AuAgIn [R3m, rhombohedral] by MACE-MPA-0 (machine-learned potential) → shear modulus (Hill average) 11.19 GPa, Young's modulus (Hill average) 31.70 GPa, elastic constant C11 63.64 GPa, elastic constant C12 53.77 GPa, elastic constant C13 64.73 GPa, elastic constant C33 119.8 GPa
In2AlP3 [Cc, monoclinic], (0 1 0) face, 7.0 Å film by GGA-PBEsol → surface energy 0.67 J/m²